{"compound": "isolated neutral Au–Tl atom pair", "system": "most stable electronic state found within the spin-unrestricted approach", "method": "scalar-relativistic r2SCAN", "expectation value of S² (0.45 Å apart)": 2.01, "expectation value of S² (0.5 Å apart)": 1.00, "expectation value of S² (0.6 Å apart)": 2.01, "expectation value of S² (0.7 Å apart)": 2.01, "expectation value of S² (0.8 Å apart)": 2.01, "expectation value of S² (0.9 Å apart)": 2.01}
{"compound": "an isolated pair of neutral Se and Hf atoms", "system": "lowest electronic state found, spin-unrestricted", "method": "scalar-relativistic r2SCAN", "expectation value of S² (0.8 Å apart)": 0.00, "expectation value of S² (0.9 Å apart)": 2.00, "expectation value of S² (1 Å apart)": 2.00, "expectation value of S² (1.1 Å apart)": 2.19, "expectation value of S² (1.2 Å apart)": 2.43, "expectation value of S² (1.3 Å apart)": 6.01}
{"compound": "isolated neutral Ne–Sr atom pair", "system": "most stable electronic state found within the spin-unrestricted approach", "method": "scalar-relativistic r2SCAN", "expectation value of S² (0.5 Å apart)": 1.00, "expectation value of S² (0.6 Å apart)": 1.00, "expectation value of S² (0.7 Å apart)": 2.00, "expectation value of S² (0.8 Å apart)": 2.00, "expectation value of S² (0.9 Å apart)": 0.00, "expectation value of S² (1 Å apart)": 0.00}
{"compound": "an isolated pair of neutral Ni and Cu atoms", "system": "lowest electronic state found, spin-unrestricted", "method": "scalar-relativistic r2SCAN", "expectation value of S² (2 Å apart)": 0.81}
{"compound": "isolated neutral Ne–Al atom pair", "system": "most stable electronic state found within the spin-unrestricted approach", "method": "scalar-relativistic r2SCAN", "expectation value of S² (2.6 Å apart)": 0.76, "expectation value of S² (2.8 Å apart)": 0.76, "expectation value of S² (3 Å apart)": 0.76}
{"compound": "an isolated pair of neutral Cr and Sr atoms", "system": "lowest electronic state found, spin-unrestricted", "method": "scalar-relativistic r2SCAN", "expectation value of S² (0.6 Å apart)": 0.00, "expectation value of S² (0.7 Å apart)": 0.00, "expectation value of S² (0.8 Å apart)": 0.00, "expectation value of S² (0.9 Å apart)": 0.00, "expectation value of S² (1 Å apart)": 2.00, "expectation value of S² (1.1 Å apart)": 2.00}
{"compound": "isolated neutral K–Se atom pair", "system": "most stable electronic state found within the spin-unrestricted approach", "method": "scalar-relativistic r2SCAN", "expectation value of S² (1.1 Å apart)": 0.75, "expectation value of S² (1.2 Å apart)": 0.75, "expectation value of S² (1.3 Å apart)": 0.75, "expectation value of S² (1.4 Å apart)": 0.75, "expectation value of S² (1.5 Å apart)": 0.75, "expectation value of S² (1.6 Å apart)": 0.75}
{"compound": "isolated neutral Cs–Ir atom pair", "system": "most stable electronic state found within the spin-unrestricted approach", "method": "scalar-relativistic r2SCAN", "expectation value of S² (0.4 Å apart)": 2.01, "expectation value of S² (0.45 Å apart)": 2.00, "expectation value of S² (0.5 Å apart)": 2.01, "expectation value of S² (0.6 Å apart)": 2.02, "expectation value of S² (0.7 Å apart)": 2.01, "expectation value of S² (0.8 Å apart)": 2.00}
{"compound": "isolated neutral Ca–Zn atom pair", "system": "most stable electronic state found within the spin-unrestricted approach", "method": "scalar-relativistic r2SCAN", "expectation value of S² (1.1 Å apart)": 2.01, "expectation value of S² (1.2 Å apart)": 2.01, "expectation value of S² (1.3 Å apart)": 2.01, "expectation value of S² (1.4 Å apart)": 2.01, "expectation value of S² (1.5 Å apart)": 2.01, "expectation value of S² (1.6 Å apart)": 2.01}
{"compound": "an isolated pair of neutral Rb and Tc atoms", "system": "lowest electronic state found, spin-unrestricted", "method": "scalar-relativistic r2SCAN", "expectation value of S² (0.8 Å apart)": 0.00, "expectation value of S² (0.9 Å apart)": 0.00, "expectation value of S² (1 Å apart)": 0.00, "expectation value of S² (1.1 Å apart)": 2.01, "expectation value of S² (1.2 Å apart)": 2.01, "expectation value of S² (1.3 Å apart)": 2.01}
{"compound": "isolated neutral F–Os atom pair", "system": "most stable electronic state found within the spin-unrestricted approach", "method": "scalar-relativistic r2SCAN", "expectation value of S² (0.2 Å apart)": 0.76, "expectation value of S² (0.25 Å apart)": 0.76, "expectation value of S² (0.3 Å apart)": 3.75, "expectation value of S² (0.35 Å apart)": 3.75, "expectation value of S² (0.4 Å apart)": 3.75, "expectation value of S² (0.45 Å apart)": 3.76}
{"compound": "isolated neutral Mg–Hg atom pair", "system": "most stable electronic state found within the spin-unrestricted approach", "method": "scalar-relativistic r2SCAN", "expectation value of S² (0.25 Å apart)": 2.03, "expectation value of S² (0.3 Å apart)": 0.00, "expectation value of S² (0.35 Å apart)": 2.01, "expectation value of S² (0.4 Å apart)": 2.01, "expectation value of S² (0.45 Å apart)": 2.01, "expectation value of S² (0.5 Å apart)": 2.01}